First-principles data

Q: What does r2SCAN give for rutile GeO$_{2}$ (P42/mnm) with H/(H+O) = 1.04% (7.5×10²⁰ cm⁻³) (without spin-orbit coupling, periodic arrangement of neutral dopant atoms, undoped bulk r2SCAN cell dimensions) (remark: the same calculation in HSE06 missed its lab check)?
A: The electron optical effective mass is 0.582 m_0 and the unscreened plasma energy ħω_p is 1.33 eV.

Task: estimate the HSE06 on r2SCAN geometries result for cubic BN (F-43m) doped with Si on 6.25% of the B sites (5.3×10²¹ cm⁻³) (without spin-orbit coupling, periodic arrangement of neutral dopant atoms, undoped bulk r2SCAN cell dimensions) (remark: this method missed its lab check).
Answer: electron optical effective mass 0.441 m_0 and unscreened plasma energy ħω_p 4.08 eV

Q: What does HSE06 on r2SCAN geometries give for Zn$_{2}$SnO$_{4}$ (P$_{4122}$), with 12.5% of Zn replaced by W (3.1 × 10^21 cm^-3) (neutral dopant in a periodic supercell, site coordinated by 6 O, undoped r2SCAN lattice parameters, site symmetry 2, without SOC) (remark: this method missed its lab check)?
A: The electron optical effective mass is 0.587 m_0 and the unscreened plasma energy ħω_p is 2.69 eV.